Calculated properties

compound; case; theory; remark; isotropic hyperfine interaction with the oxygen-17 nucleus [MHz]; b(¹⁷O) in A∥ = a + 2b [MHz]; ¹⁷O NQCC [MHz]; electric field gradient asymmetry parameter; Voronoi spin population of the atom [electrons]; s-orbital spin population in the atom's PAW sphere [electrons]
bixbyite In₂O₃; sulfur replacing oxygen, charge +3, spin 1/2, about C1 symmetry, nucleus: O with 4 In at 2.20 to 2.26 Å, 2.78 Å from the atom with the most spin; HSE06; this charge is never the stable one; -19.9; -21.5; -2.00; 0.17; 0.129; 0.003